Computed values

Crystal & Space group & Theory & Result \\
\hline
Y2(SO4)3 & Pbcn & r2SCAN with spin–orbit coupling & valence-band spin-splitting energy 0.00 meV; valence-band spin-splitting constant 0.00 eV Å; conduction-band spin splitting 0.00 meV; conduction band spin splitting parameter α$_{c}$ 0.00 eV Å \\
lanthanum lutetium oxide & #167 & r2SCAN with spin–orbit coupling & valence-band spin-splitting energy 0.00 meV; valence-band spin-splitting constant 0.00 eV Å; conduction-band spin splitting 0.00 meV; conduction band spin splitting parameter α$_{c}$ 0.00 eV Å \\
Rb$_{2}$Li$_{2}$SeS & #99 & r2SCAN with spin–orbit coupling & valence-band spin-splitting energy 0.00 meV; conduction-band spin splitting 0.00 meV \\
AlSCl & Pca21 & r2SCAN with spin–orbit coupling & valence-band spin-splitting energy 45 meV; conduction-band spin splitting 0.00 meV \\
K$_{3}$LaTe$_{2}$O$_{9}$ & #194 & r2SCAN with spin–orbit coupling & valence-band spin-splitting energy 0.00 meV; valence-band spin-splitting constant 0.00 eV Å; conduction-band spin splitting 0.00 meV; conduction band spin splitting parameter α$_{c}$ 0.00 eV Å \\
FrAtBr$_{2}$ & #166 & r2SCAN with spin–orbit coupling & valence-band spin-splitting energy 0.00 meV; valence-band spin-splitting constant 0.00 eV Å; conduction-band spin splitting 0.00 meV; conduction band spin splitting parameter α$_{c}$ 0.00 eV Å \\
CsAgBr$_{2}$ & #129 & r2SCAN with spin–orbit coupling & valence-band spin-splitting energy 0.00 meV; valence-band spin-splitting constant 0.00 eV Å; conduction-band spin splitting 0.00 meV; conduction band spin splitting parameter α$_{c}$ 0.00 eV Å \\
ScInTeO$_{6}$ & #149 & r2SCAN with spin–orbit coupling & valence-band spin-splitting energy 1 meV; conduction-band spin splitting 0.00 meV \\
Pd$_{3}$V$_{2}$S$_{8}$ & #164 & r2SCAN with spin–orbit coupling & valence-band spin-splitting energy 0.00 meV; valence-band spin-splitting constant 0.00 eV Å; conduction-band spin splitting 0.00 meV; conduction band spin splitting parameter α$_{c}$ 0.00 eV Å \\
Ba3Te2F2 & C2/m & r2SCAN with spin–orbit coupling & valence-band spin-splitting energy 0.00 meV; valence-band spin-splitting constant 0.00 eV Å; conduction-band spin splitting 0.00 meV; conduction band spin splitting parameter α$_{c}$ 0.00 eV Å \\
CrW$_{3}$O$_{12}$ & #1 & r2SCAN with spin–orbit coupling & valence-band spin-splitting energy 0.00 meV; conduction-band spin splitting 49 meV \\
Ag$_{2}$HgO$_{2}$ & #96 & r2SCAN with spin–orbit coupling & valence-band spin-splitting energy 0.00 meV; conduction-band spin splitting 0.00 meV \\
C$_{16}$H$_{13}$FN$_{2}$O$_{2}$ & #2 & r2SCAN with spin–orbit coupling & valence-band spin-splitting energy 0.00 meV; valence-band spin-splitting constant 0.00 eV Å; conduction-band spin splitting 0.00 meV; conduction band spin splitting parameter α$_{c}$ 0.00 eV Å \\
K$_{2}$UGeO$_{6}$ & #84 & r2SCAN with spin–orbit coupling & valence-band spin-splitting energy 0.00 meV; valence-band spin-splitting constant 0.00 eV Å; conduction-band spin splitting 0.00 meV; conduction band spin splitting parameter α$_{c}$ 0.00 eV Å \\
yttrium indium oxide & #185 & r2SCAN with spin–orbit coupling & valence-band spin-splitting energy 1 meV; conduction-band spin splitting 0.00 meV \\
AgHgS & C2/m & r2SCAN with spin–orbit coupling & valence-band spin-splitting energy 0.00 meV; valence-band spin-splitting constant 0.00 eV Å; conduction-band spin splitting 0.00 meV; conduction band spin splitting parameter α$_{c}$ 0.00 eV Å \\